Calculated properties

Q: What does HISS give for kesterite Cu<sub>2</sub>ZnSnSe<sub>4</sub> in I-4 (+1.5% [110]/[001] shear strain)?
A: The computed bandgap energy is 1.40 eV.
Experimentally, unstrained Cu2ZnSnSe4 (tetragonal, I-4) has a band gap of 1.0 eV.

Task: estimate the SCAN0 result for Ga<sub>2</sub>Ge<sub>2</sub>O<sub>7</sub> in C2/m.
Answer: computed bandgap energy 5.56 eV

Q: What does DFT (r2SCAN) give for BiSb<sub>3</sub>O<sub>8</sub> in C2?
A: The computed bandgap energy is 3.08 eV.

Q: What does GW (G₀W₀@r2SCAN) give for CdSiS<sub>3</sub> in R-3 (constrained to the ZnSiS<sub>3</sub> lattice)?
A: The computed bandgap energy is 2.36 eV.

Q: What does HSE12s give for Ag<sub>2</sub>CdGeS<sub>3</sub>Se in Cm?
A: The computed bandgap energy is 1.57 eV.

Task: estimate the HSEsol result for Ag<sub>4</sub>CuIn in P3m1.
Answer: computed bandgap energy 0.00 eV

Q: What does DFT (LDA) give for ZrGeO4 in Cmmm?
A: The computed bandgap energy is 1.24 eV.

Task: estimate the r2SCANh result for Ga3AlSb4 in P-43m (at 8 GPa).
Answer: computed bandgap energy 1.36 eV